Computed values

Cl at the symmetric tilt GB in hcp Ru with boundary plane (11-22) and tilt axis [1-100] (substituting for Ru, 4.23 solute atoms per nm²) was studied in r2SCAN, where its shortest Cl-Ru distance equals 2.31 Å, its Bader charge of the Cl solute equals -0.48 e and its expansion normal to the boundary, relative to the clean one equals 0.08 Å.